Computed values

* ZnIn2S4 (zinc indium sulfide) (#82): r2SCAN density 4.15 g/cm³, energy above competing phases 12 meV/atom, cohesive energy 3.39 eV/atom [measured: ZnIn2S4 (layered hexagonal): density = 4.38 g/cm³]